{"formula": "Ru_2 cluster on α-cristobalite SiO2(101) with 4.9 single silanols per nm²", "xc": "r2SCAN+rVV10", "remark": "this method missed its lab check; reactions weren't searched for, so a lower one may exist", "energy of a form that breaks surface bonds, relative to the lowest intact form [eV]": -0.93}
{"formula": "a-InGaZnO4 model prepared by cooling at 3 K/ps", "case": "In atom (bonded to 6 O; 3.91 Å from the defect) at an O vacancy (charge +2; the missing O was bonded to 1 In, 1 Ga and 1 Zn; nearest metals Zn at 2.3 Å, Zn at 2.8 Å, Ga at 3.0 Å, Ga at 3.0 Å and In at 3.2 Å)", "xc": "r²SCAN", "remark": "such values missed their lab check, which had only other elements; a learned potential made the glass", "quadrupole coupling C_Q of ¹¹⁵In [MHz]": 202, "field-gradient asymmetry η": 0.77}
{"formula": "gas-phase dissociative ionization e⁻ + ZrCl2(OEt) → ZrCl2 + OEt⁺ (rearranged) + 2 e⁻", "xc": "CCSD(T)//ωB97X-D3(BJ)", "remark": "not checked against measurements", "thermochemical threshold energy at 0 K [eV]": 11.74}
{"formula": "NiAl", "sg": "Pm-3m", "case": "Mn on Ni's site", "xc": "PBEsol on r2SCAN geometries", "magnetic moment of Mn [μB]": 1.33}
{"formula": "monoclinic HfO2", "sg": "P21/c", "case": "Ni on Hf's site, charge -2, spin 1, about C1 symmetry, nucleus: O with 2 Hf at 1.99 to 2.01 Å and 1 Ni at 2.05 Å, 2.05 Å from the atom with the most spin", "xc": "r2SCAN on HSE06 geometries", "remark": "the sign means little, as η is near 1", "quadrupole coupling eQVzz/h of ¹⁷O [MHz]": -0.93}
{"formula": "Cu(P(CH3)3)Cp adsorbed on Cu(111)", "xc": "rev-vdW-DF2", "shortest bond from adsorbate Cu to surface Cu [Å]": 2.54, "Cu-P bond length within the adsorbate [Å]": 2.25, "longest C-P bond length within the adsorbate [Å]": 1.84, "longest C-C bond length within the adsorbate [Å]": 1.46, "Cu-C bond length within the adsorbate [Å]": 2.05}
{"formula": "polar orthorhombic Hf0.5Zr0.5O2 whose cation sites are 3.12% Gd and 3.12% Sc, with 1.56% of the O sites vacant to compensate", "case": "zero external stress, one Hf15Zr15GdScO63 SQS supercell, one domain, index 1 for the long axis and 3 for the polar axis, pointing along P relative to fluorite", "xc": "LDA", "remark": "not checked against measurements", "piezoelectric constant e33 [C/m²]": -1.55, "piezoelectric constant e31 [C/m²]": -0.82, "piezoelectric constant e32 [C/m²]": -1.56, "piezoelectric constant e15 [C/m²]": -0.07, "piezoelectric constant e24 [C/m²]": 0.72}
{"formula": "YSi", "sg": "Cmcm", "case": "Y lattice sites left vacant at random, concentration 12% on the yttrium sublattice, 6.2 per 100 sites overall", "xc": "GGA-PBEsol", "density of states at the Fermi level [states/(eV atom)]": 0.55}
{"formula": "amorphous InGaO_x (In/Ga = 1/5)", "case": "In atom (bonded to 6 O at 2.09 to 2.39 Å), sample 2, generated by quenching, no defect introduced", "xc": "r2SCAN with semicore states", "remark": "such values missed their lab check, which had only other elements; a learned potential made the glass", "quadrupole coupling C_Q of ¹¹⁵In [MHz]": 251}
{"formula": "LaF3 surface with (0001) orientation", "case": "reaction La* + F* + H2O(g) → La(OH)* + HF(g) at a top La atom (originally bonded to 9 F), 1.33 nm^2 surface supercell", "xc": "HSE06-D3(BJ)//r2SCAN+rVV10", "remark": "not checked against measurements", "reaction energy of the ligand's uptake [eV]": 0.58}
{"formula": "rutile SnO2", "sg": "P42/mnm", "case": "Ga on Sn's site, charge -1", "xc": "GGA-PBEsol", "on-site force constant of Ga (softest direction) [eV/Å²]": 10.2, "on-site force constant of Ga (intermediate direction) [eV/Å²]": 10.4, "on-site force constant of Ga (stiffest direction) [eV/Å²]": 17.2}
{"formula": "bare (10-10) surface of wurtzite ZnO", "case": "reaction Zn* + TiCl4(g) → [1 Ti in Zn's place, with 2 Cl adsorbed]* + ZnCl2(g) at a top Zn atom (originally bonded to 3 O), 1.34 nm^2 surface supercell", "xc": "rev-vdW-DF2//r2SCAN+rVV10", "remark": "not checked against measurements", "reaction energy of the conversion [eV]": -2.44}
{"formula": "gaseous SiH2Ph⁺", "case": "singlet, cation of: dihydrido(phenyl)silicon", "xc": "ωB97X-D3(BJ)", "zero-point energy [eV]": 2.955}
{"formula": "AlN", "case": "Sn(Al), charge +1, atom: N with 3 Al at 1.90 to 1.91 Å and 1 Sn at 2.03 Å, 2.0 Å from the defect", "xc": "HSE06 ΔSCF on r2SCAN geometries", "remark": "such values missed their lab check", "core-level N 1s binding-energy shift (relative to the perfect crystal) [eV]": 1.01}
{"formula": "Ir(C2H5)F5* → Ir(C2H4)F5* + H* on Al/Ir-terminated IrAl(110)", "xc": "harmonic transition-state theory on RPBE//rev-vdW-DF2", "remark": "the path may rise further; only an estimate, as no saddle converged; further bonds break past the saddle", "log10 of the forward rate constant in s⁻¹ (200 °C)": 5.7, "log10 of the forward rate constant in s⁻¹ (300 °C)": 6.7, "log10 of the forward rate constant in s⁻¹ (400 °C)": 7.4, "log10 of the backward rate constant in s⁻¹ (300 °C, per site at unit coverages)": 3.8}
{"formula": "porous OSG (SiCOH) network of composition Si27C18O45H54 with three Si atoms for every two methyl groups", "case": "reaction Si-CH3 + HF → Si-F + CH4 of one molecule with one Si-CH3 bond, cleavage product of one typical scissile bond (1.83 Å), from attack at Si bearing 3 O and 1 C, leaving-group C attached to 3 H and 1 Si at 110°, 110° and 112° to the original bond", "xc": "r2SCAN+rVV10", "remark": "the glass is a bond-switching model", "Bader charge of the attacked Si [e]": 3.28, "Bader charge of the molecule's F [e]": -0.84}
{"formula": "bare W(110)", "case": "reaction [C4H7O]* + Ru(tmm)(CO)3 → [C4H7O]Ru(tmm)(CO)2* + CO (Ru(tmm)(CO)3 = tricarbonyl(trimethylenemethane)ruthenium) at a full inhibitor layer of butanal (bound by butanal → C4H7O* + ½ H2; 4.0 per nm²), 1.48 nm² cell, gas at 10 Pa", "xc": "transition-state theory on rev-vdW-DF2//r2SCAN+rVV10", "remark": "not checked against measurements; from a constrained structure, not a true saddle; with estimated vibrations", "log10 of the rate constant of the reaction from the adsorbed state in s⁻¹ (250 °C)": -18.4}
{"formula": "aqueous cleavage of the B-O bond of B(OH)2-OPO(OH)2 (a cluster model of borophosphosilicate glass) by water (helped by H3PO4)", "case": "with 3 extra explicit water molecules and 1 M etchant, via an associative route", "xc": "ωB97M-V/C-PCM//B3LYP-D4", "remark": "this method missed its lab check; the change with temperature is unreliable", "log10 of the Eyring rate per bond in s⁻¹ (80 °C, 1 mol/L of etchant)": 6.5, "log10 of the Eyring rate per bond in s⁻¹ (160 °C, 1 mol/L of etchant)": 5.5}
{"formula": "wurtzite AlN with B on 8.33% of the cation sites and Lu on 8.33% of the cation sites", "case": "stress-free, one quasi-random Al40B4Lu4N48 cell", "xc": "r2SCAN+rVV10", "remark": "not checked against measurements", "lattice constant a [Å]": 3.120, "lattice constant c [Å]": 4.946}
{"formula": "SiMe3(NEt2) adsorbed on Co(0001), with a full layer of H in fcc hollows", "case": "coverage 1.19 per nm², intact", "xc": "rev-vdW-DF2", "remark": "not checked against measurements", "adsorption energy (negative if bound) [eV]": -0.63}
{"formula": "(21-32) twin boundary in hcp titanium", "xc": "r²SCAN", "remark": "not checked against measurements", "work of cleaving the perfect crystal on the boundary's planes [J/m²]": 4.21}
{"formula": "hydrolytic ring opening of the silicon nitride model cluster Si(OH)2NH(SiH2NH)2 at the Si–N bond of Si(OH)2-NH with H3PO4 assistance in aqueous solution", "case": "with 3 extra explicit water molecules and 1 M etchant, via an associative route", "xc": "r2SCAN-D4/SMD//B3LYP-D4", "remark": "this method missed its lab check", "Gibbs energy of the fourth transition state relative to the separated reactants (Si-N breaks, 25 °C) [kJ/mol]": 28.6, "Gibbs energy of the product complex relative to the separated reactants (25 °C) [kJ/mol]": -36.3}
{"formula": "Ta2Si", "sg": "I4/mcm", "case": "C(Si)", "xc": "r2SCAN + defect scattering theory", "remark": "not checked against measurements; spin-orbit coupling would change it", "residual resistivity in the dilute limit (averaged over directions) [μΩ cm per at.%]": 15.0, "residual resistivity in the dilute limit (along a) [μΩ cm per at.%]": 18.1, "residual resistivity in the dilute limit (along c) [μΩ cm per at.%]": 8.60}
{"formula": "otherwise H-passivated Si(001)-2×1 surface", "case": "reaction GeH4(g) → GeH3* + H* (dissociative adsorption; GeH3 goes to the Ge atom and H to the Si atom) at the two atoms of one dimer (bare Si and bare Ge), periodic surface cell, 2.36 nm²", "xc": "HSE06-D3(BJ)//r2SCAN+rVV10", "remark": "r2SCAN+rVV10 missed its lab check on barriers", "activation barrier (from the adsorbed state) [eV]": 0.38, "transition-state energy (relative to the separated reactants) [eV]": -0.09, "reverse barrier [eV]": 2.25}
{"formula": "aqueous cleavage of the Si-O bond of SiH3-OSiH3 (a cluster model of hydrogen silsesquioxane) by water (helped by H3PO4)", "case": "microsolvated by 3 extra waters, 1 mol/L etchant, associative route, not the most favorable path found", "xc": "ωB97M-V/SMD//B3LYP-D4", "remark": "this method missed its lab check", "Gibbs energy barrier at 25 °C (largest rise from the reactants or any minimum reached first) [kJ/mol]": 77.8}
{"formula": "TiN(111) covered by 2/3 ML O + 1/3 ML OH, both on the N sites that continue the bulk lattice", "case": "N atom (in C4H12N, which has no bond to the surface; bonded to 3 H and C; donating 2 H bonds to O) of reacted BuNH2 (turned into C4H12N (with H from the slab, with no bond to the surface)), adsorption density 1.08 nm⁻²", "xc": "r2SCAN on r2SCAN+rVV10 geometries", "remark": "an idealized termination; other products may be lower", "Bader charge of N (ground state) [e]": -1.27}
{"formula": "gas-phase dissociative ionization e⁻ + ZnH(iPr) → Zn(iPr) + H⁺ + 2 e⁻", "xc": "B2GP-PLYP-D3(BJ)//ωB97X-D3(BJ)", "remark": "not checked against measurements", "thermochemical threshold energy at 0 K [eV]": 16.71}
{"formula": "amorphous InGaO_x (In/Ga = 1/1)", "case": "Ga atom (bonded to 4 O; 3.76 Å from the defect) at an O vacancy holding one H (charge +1; as H on metal; the missing O was bonded to 2 In and 2 Ga; nearest metals In at 2.2 Å, Ga at 2.4 Å, Ga at 2.4 Å, In at 2.8 Å and Ga at 3.4 Å)", "xc": "r²SCAN", "remark": "not checked against measurements; a learned potential made the glass; without the cell's charged background, about 0.2 eV higher per unit of positive charge; with the core hole its sign may differ", "initial-state Ga 1s binding-energy shift (relative to its element's mean in the defect-free film) [eV]": -0.19, "initial-state Ga 1s binding-energy shift (relative to the same atom without the defect) [eV]": -0.13}
{"formula": "displacement of H2O from [TiCl5(H2O)]⁻ by Cl⁻ to form [TiCl6]²⁻ in water", "xc": "PBE0-D3(BJ)/SMD//B3LYP-D4 with 12 explicit outer waters", "remark": "the same calculation in ωB97M-V/SMD missed its lab check; the method's mean absolute error on like measurements is 2.2 log units", "log10 of the binding constant at 25 °C": -5.1}
{"formula": "wurtzite AlN with Mg on 25% of the cation sites and Ta on 12.5% of the cation sites", "case": "(0001) film at -2% biaxial strain, one quasi-random Al30Mg12Ta6N48 cell, single domain", "xc": "r2SCAN+rVV10", "remark": "this method missed its lab check", "piezoelectric constant d33,f of a clamped film (along its normal) [pm/V]": 5.21}
{"formula": "gaseous GeF4(OH2)", "case": "name: aquatetrafluorogermanium", "xc": "B2GP-PLYP-D3(BJ)//ωB97X-D3(BJ)", "remark": "not checked against measurements", "vertical ionization energy [eV]": 14.20, "vertical electron affinity [eV]": 0.07, "adiabatic electron affinity (the anion is in loosely held pieces) [eV]": 1.58, "anion vertical detachment energy (the anion is in loosely held pieces) [eV]": 4.20}
{"formula": "gas-phase reaction RuF5 + H2 → RuHF4 + HF", "xc": "transition-state theory on ωB97M(2)//PBE0-D3(BJ)", "remark": "not checked against measurements; oxidative addition wasn't searched", "log10 of the rate per molecule in s⁻¹ under 100 Pa of the co-reactant (200 °C)": -1.5, "log10 of the rate per molecule in s⁻¹ under 100 Pa of the co-reactant (300 °C)": -0.5, "log10 of the rate per molecule in s⁻¹ under 100 Pa of the co-reactant (400 °C)": 0.1}